crystal  space group  case  functional  result  experimental value
zinc blende CdTe  F-43m, #216  -  PBE  computed energy gap 0.58 eV  band gap = 1.5 eV (zinc blende)
Ag-Pd-Co-Sn compound Ag4PdCoSn2  Pm, #6  -  SevenNet-l3i5 (machine-learned potential)  Voigt–Reuss–Hill shear modulus 19.01 GPa; Young's modulus (Voigt–Reuss–Hill average) 53.79 GPa; ν_H 0.415; polycrystalline longitudinal elastic wave velocity v_l 3.652 km/s; transverse wave speed c_T in a polycrystalline solid 1.393 km/s; θ_D from elastic constants 180.6 K  -
iron nickel boride Fe3NiB4  Pm, #6  -  PBEsol  crystallographic density D_x 7.258 g/cm^3; nearest-neighbor distance averaged over all atoms 1.948 Å; a 3.952 Å; lattice parameter b 2.948 Å; c-axis lattice parameter 5.293 Å; ∠(a, c) of the conventional cell 90.68 deg  -
Ta-W compound TaW  Cmmm, #65  -1.5% strain applied along the [100] axis  EAM (force field)  ΔE vs. the undeformed cell 2.746 meV atom⁻¹; longitudinal stress in uniaxial tension (+) or compression (−) -3.494 GPa  -